DFT results

InAlO3 (C2/m) | HSE06 | calculated bandgap 4.06 eV